formula	system	theory	remark	result
gas-phase reaction GaMe3(PH3) → GaMe3 + PH3	-	r2SCAN-D4//PBE0-D3(BJ)	this method missed its lab check	DH_298 (bond dissociation enthalpy) 32.6 kJ mol⁻¹
gas-phase reaction Nb(NEtMe)5 → Nb(NEtMe)4 + NEtMe	-	r2SCAN-D4//PBE0-D3(BJ)	not checked against measurements	DH_298 (bond dissociation enthalpy) 207.4 kJ mol⁻¹
gas-phase reaction SnCl3(iPr-amd) → SnCl3 + iPr-amd	iPr-amd: N,N'-diisopropylacetamidinato	r2SCAN-D4//PBE0-D3(BJ)	not checked against measurements	DH_298 (bond dissociation enthalpy) 301.2 kJ mol⁻¹
the gas-phase reaction MoCl2(NH2)3 → MoCl(NH2)3 + Cl	-	ωB97M-V//PBE0-D3(BJ) in PySCF	a ground state's spin is unsure	DH_298 (bond dissociation enthalpy) 318.1 kJ mol⁻¹
gas-phase reaction InH3(AsH3) → InH3 + AsH3	-	r2SCAN-D4//PBE0-D3(BJ)	this method missed its lab check	DH_298 (bond dissociation enthalpy) 34.6 kJ mol⁻¹
gas-phase reaction YMeCl2 → YCl2 + Me	-	ωB97M-V//PBE0-D3(BJ)	not checked against measurements	DH_298 (bond dissociation enthalpy) 289.7 kJ mol⁻¹; G(products) − G(reactants) at 298 K and 1 bar 250 kJ mol⁻¹; G(products) − G(reactants) at 500 K and 1 bar 220 kJ mol⁻¹; G(products) − G(reactants) at 700 K and 1 bar 191 kJ mol⁻¹
gas-phase reaction Mg(SiMe3)2 → Mg(SiMe3) + SiMe3	-	CCSD(T)//PBE0-D3(BJ)	not checked against measurements	DH_298 (bond dissociation enthalpy) 228.8 kJ mol⁻¹
the gas-phase reaction AlCl2(NMe2) → AlCl(NMe2) + Cl	-	CCSD(T)//PBE0-D3(BJ)	not checked against measurements	DH_298 (bond dissociation enthalpy) 492.0 kJ mol⁻¹
the gas-phase reaction InMe2(SMe) → InMe2 + SMe	-	r2SCAN-D4//PBE0-D3(BJ)	not checked against measurements	DH_298 (bond dissociation enthalpy) 291.8 kJ mol⁻¹
gas-phase reaction AsMe2(SMe) → AsMe2 + SMe	-	CCSD(T)//PBE0-D3(BJ)	not checked against measurements	DH_298 (bond dissociation enthalpy) 252.3 kJ mol⁻¹
gas-phase reaction YCp2(NMe2) → YCp2 + NMe2	-	r2SCAN-D4//PBE0-D3(BJ)	not checked against measurements	DH_298 (bond dissociation enthalpy) 332.7 kJ mol⁻¹
gas-phase reaction In(dmap)3 → In(dmap)2 + dmap	dmap: 1-dimethylamino-2-propoxo	ωB97M-V//PBE0-D3(BJ)	not checked against measurements	DH_298 (bond dissociation enthalpy) 355.1 kJ mol⁻¹; G(products) − G(reactants) at 298 K and 1 bar 287 kJ mol⁻¹; G(products) − G(reactants) at 500 K and 1 bar 239 kJ mol⁻¹; G(products) − G(reactants) at 700 K and 1 bar 191 kJ mol⁻¹
gas-phase reaction ZrCp2(OiPr)2 → ZrCp2(OiPr) + OiPr	-	ωB97M-V//PBE0-D3(BJ)	not checked against measurements	DH_298 (bond dissociation enthalpy) 402.8 kJ mol⁻¹; G(products) − G(reactants) at 298 K and 1 bar 340 kJ mol⁻¹; G(products) − G(reactants) at 500 K and 1 bar 295 kJ mol⁻¹; G(products) − G(reactants) at 700 K and 1 bar 251 kJ mol⁻¹
gas-phase reaction RuF6 → RuF5 + F	-	r2SCAN-D4//PBE0-D3(BJ)	not checked against measurements	DH_298 (bond dissociation enthalpy) 237.0 kJ mol⁻¹
gas-phase reaction SeH(NMe2) → SeH + NMe2	-	CCSD(T)//PBE0-D3(BJ)	not checked against measurements	DH_298 (bond dissociation enthalpy) 205.3 kJ mol⁻¹
the gas-phase reaction Y(nPr)3 → Y(nPr)2 + nPr	-	CCSD(T)//PBE0-D3(BJ)	not checked against measurements	DH_298 (bond dissociation enthalpy) 284.4 kJ mol⁻¹